Computed values

| crystal | symmetry | functional | bulk modulus K [GPa] |
|---|---|---|---|
| monoclinic CdSnPSb | Cc, no. 9 | DFT (LDA) | 55 |
| chalcopyrite CdSnAs2 | I-42d | MACE-MPA-0 (machine-learned potential) | 47 |
| monoclinic K2MgZrSeS3 | Pm, no. 6 | DFT (r2SCAN) | 48 |
| orthorhombic Ge3C | Imm2, no. 44 | PET-OMat-S (machine-learned potential) | 68 |